Calculated properties

crystal	symmetry	method	result
C6H7NO3S	Pca21	HSE06	calculated minimum direct band gap 5.52 eV; bandgap calculated with spin–orbit coupling (SOC) 5.51 eV
Au12 In3 Sn1	Pmm2	r2SCAN	g(E_F) 0.29 per eV per atom
Ca1 In1 Ni2	Pmma	r2SCAN	worst-axis resistivity scaling figure of merit ρ_0 × λ 15.6 ×10⁻¹⁶ Ω m²
SrCaCdBr6	P-31c	r2SCAN+rVV10	average atomic basin volume of strontium from Bader analysis 19.9 Å³; average atomic basin volume of calcium from Bader analysis 13.6 Å³; average atomic basin volume of cadmium from Bader analysis 16.9 Å³; average atomic basin volume of bromine from Bader analysis 40.2 Å³